{"compound": "Sr3Au8Sn3", "space_group": "Pnnm", "method": "r²SCAN", "Sr 4d partial density of states at the Fermi level per eV per Sr atom": 0.30, "Au 5d partial density of states at the Fermi level per eV per Au atom": 0.076, "Sn 5s partial density of states at the Fermi level per eV per Sn atom": 0.039, "Sn 5p partial density of states at the Fermi level per eV per Sn atom": 0.49}
{"compound": "TaCuZn", "space_group": "I4mm", "method": "r²SCAN", "Cu quadrupolar coupling magnitude [MHz]": 7.30, "highest zero-field quadrupole resonance frequency of the Cu nuclei [MHz]": 3.65, "EFG Vzz (Zn) [×10²¹ V/m²]": -2.06, "electric field gradient asymmetry η at the zinc nucleus": 0.00, "Zn quadrupolar coupling magnitude [MHz]": 6.06, "highest zero-field quadrupole resonance frequency of the Zn nuclei [MHz]": 1.82}
{"compound": "Ba2(CO3)F2", "space_group": "Pbcn", "method": "r²SCAN", "Ba 5p orbital occupancy per atom": 5.9, "occupied Ba 5p band centre relative to the VBM [eV]": -10.38, "C 2p orbital occupancy per atom": 1.4, "occupied C 2p band centre relative to the VBM [eV]": -5.60, "O 2p orbital occupancy per atom": 4.9, "occupied O 2p band centre relative to the VBM [eV]": -2.79}
{"compound": "Mg3Rh4Ge", "space_group": "P4/mmm", "method": "r²SCAN", "Bader partial charge averaged over Mg sites [e]": 1.59, "Bader partial charge averaged over Rh sites [e]": -1.26, "Bader partial charge averaged over Ge sites [e]": 0.25}
{"compound": "SrGa6", "space_group": "P4/mmm", "method": "r²SCAN", "interband ε2 at 3 eV": 23, "interband ε2 at 5 eV": 5.3}
{"compound": "Co2Si", "space_group": "Pbcm", "method": "r²SCAN", "total magnetic moment per atom [μB/atom]": 0.0}
{"compound": "Tl2FeSbO6", "space_group": "P1", "method": "r²SCAN+U", "nearest-neighbour Sb–O distance [angstrom]": 1.98, "nearest-neighbour Fe–O distance [angstrom]": 2.05, "nearest-neighbour Tl–O distance [angstrom]": 2.21}
{"compound": "Rb2LiBiF6", "space_group": "Fm-3m", "method": "r²SCAN", "E(VB) − E(VB−1) [eV]": 1.80}
{"compound": "LaMn2CmO6", "space_group": "Pmc21", "method": "HSE", "largest site-projected moment magnitude in the curium atomic spheres [Bohr magnetons]": 6.44, "max abs(m) in Mn atomic spheres [Bohr magnetons]": 3.33}
{"compound": "Lu2Ni21B6", "space_group": "Fm-3m", "method": "r²SCAN", "bulk modulus B [GPa]": 224}
{"compound": "Rb3Np2PuSe6", "space_group": "C2/m", "method": "HSE", "calculated bandgap [eV]": 1.7}
{"compound": "MnSnF4", "space_group": "P-1", "method": "r²SCAN+U", "effective mass of holes at an angle of 24° to [01−1] [m₀]": 2.8, "mh* along a [m₀]": 12, "effective mass of holes at an angle of 15° to [011] [m₀]": 38}